Calculated properties

CaMg2P2 in P-3m1; perturbation theory for the dielectric response (r2SCAN); optical dielectric constant entering the Fröhlich polaron model 7.01
CaY2Se4 in P2/m; perturbation theory for the dielectric response (r2SCAN); optical dielectric constant entering the Fröhlich polaron model 5.86
defect chalcopyrite cadmium indium selenide; perturbation theory for the dielectric response (r2SCAN); optical dielectric constant entering the Fröhlich polaron model 6.72
Be2AlAsSe2 in Imm2; perturbation theory for the dielectric response (r2SCAN); optical dielectric constant entering the Fröhlich polaron model 6.43